compound  system  functional  remark  electrical resistivity as a 5 nm thin film at 295 K [uOhm cm]  electrical resistivity as a 10 nm thin film at 295 K [uOhm cm]  electrical resistivity as a 20 nm thin film at 295 K [uOhm cm]  electrical resistivity as a 50 nm thin film at 295 K [uOhm cm]
PbHf<sub>2</sub>C MAX phase  averaged over orientations, single crystal with fully diffuse surfaces  RPBE + a Boltzmann size-effect model  not checked against measurements; its bulk resistivity comes from a calculation that missed its lab check  52.5  40.5  34.2  30.6